DFT results

transition-state theory on ωB97M-V//r2SCAN+rVV10 gives the reaction O-SiMe(OMe)2* + H2O → O-SiMe(OH)(OMe)* + MeOH (co-reactant's ligand exchange; following O-H* + SiMe(OMe)3 → O-SiMe(OMe)2* + MeOH; the grafted Si is bonded to one O of the surface) on amorphous SiO2 with 4.1 OH per nm² (1.45 nm² cell) (remark: r2SCAN+rVV10 missed its lab check on barriers; one patch of a glass that a learned potential made) a decadic logarithm of the rate per available site in 1/s, from the gas phase over the barrier, at 1 Torr and 100 °C of -8.6, a decadic logarithm of the rate per available site in 1/s, from the gas phase over the barrier, at 1 Torr and 200 °C of -6.6, a decadic logarithm of the rate per available site in 1/s, from the gas phase over the barrier, at 1 Torr and 300 °C of -5.3, a decadic logarithm of the rate per available site in 1/s, from the gas phase over the barrier, at 1 Torr and 400 °C of -4.4, a common logarithm of the rate constant in s⁻¹ for the adsorbed reactant to cross the barrier at 100 °C of -3.5 and a common logarithm of the rate constant in s⁻¹ for the adsorbed reactant to cross the barrier at 200 °C of -0.4.
transition-state theory on ωB97M-V//r2SCAN+rVV10 with a CCSD(T) cluster correction predicts that the reaction Si2H6(g) + H* → SiH3* + SiH4(g) (exchange with a surface group; the molecule's Si atom gives one of its own H atoms to the leaving group, and takes the surface's) at a surface Si atom on H-covered Si(001)-2×1, strained by +3.0% in its plane (2.51 nm² cell) (remark: not checked against measurements) has a decadic logarithm of the rate per available site in 1/s, from the gas phase over the barrier, at 1 Torr and 400 °C of -8.7, a decadic logarithm of the rate per available site in 1/s, from the gas phase over the barrier, at 1 Torr and 600 °C of -6.0, a decadic logarithm of the rate per available site in 1/s, from the gas phase over the barrier, at 1 Torr and 800 °C of -4.3, a decadic logarithm of the rate per available site in 1/s, from the gas phase over the barrier, at 1 Torr and 1000 °C of -3.1, a common logarithm of the rate constant in s⁻¹ for the adsorbed reactant to cross the barrier at 400 °C of -1.6 and a common logarithm of the rate constant in s⁻¹ for the adsorbed reactant to cross the barrier at 600 °C of 1.7.